* ε-NbN (space group P63/mmc), (20-21) surface: r²SCAN surface formation energy 1.6 J m⁻²
* Pb2AsI (space group R-3m), (10-17) surface: r²SCAN+rVV10 surface formation energy 0.4 J m⁻²
* cubic BaSrRe$_2$O$_6$ (space group Fm-3m, cubic), (331) face: r²SCAN (remark: may be polar) surface formation energy 1.5 J m⁻²
* tetragonal Mn$_2$CoBe (space group P4$_2$/mnm, tetragonal), (221) face: r²SCAN surface formation energy 2.1 J m⁻²
* monoclinic B$_2$S$_3$ (space group C2, monoclinic), (31-1) face: r²SCAN (remark: may be polar) surface formation energy 0.2 J m⁻²
* orthorhombic Cs$_2$CoBr$_4$ (space group Pnma, orthorhombic), (011) face: r²SCAN+rVV10 surface formation energy 0.2 J m⁻²
* orthorhombic Lu$_2$Zr$_2$O$_7$ (space group Amm2, orthorhombic), (102) face: r²SCAN surface formation energy 1.1 J m⁻²
* cubic ZrNb$_3$Mn$_4$Sb$_4$ (space group P-43m, cubic), (210) face: PBEsol surface formation energy 1.8 J m⁻²
* R-Nb$_2$O$_5$, (311) face: r²SCAN surface formation energy 0.6 J m⁻²
* Th2MnAl3 (space group P63/mmc), (10-10) surface: r²SCAN surface formation energy 1.3 J m⁻²
* tetragonal RbK2I2 (space group P4/nmm, no. 129), (112) facet: r²SCAN+rVV10 surface formation energy 0.2 J m⁻²
* monoclinic ZnHf$_2$O$_5$ (space group Cc, monoclinic), (11-1) face: r²SCAN surface formation energy 1.2 J m⁻²
* tetragonal Ta$_4$Mn$_5$CoAl$_2$ (space group P-4m2, tetragonal), (001) face: r²SCAN surface formation energy 2.3 J m⁻²
* tetragonal MgZr$_3$N$_4$ (space group I4/mmm, tetragonal), (100) face: r²SCAN surface formation energy 1.5 J m⁻²
* tetragonal Mn$_2$CuGa (space group P4/mmm, tetragonal), (101) face: r²SCAN surface formation energy 1.5 J m⁻²
* ZrTiMn3Si (space group P63mc), (20-23) surface: r²SCAN surface formation energy 2.1 J m⁻²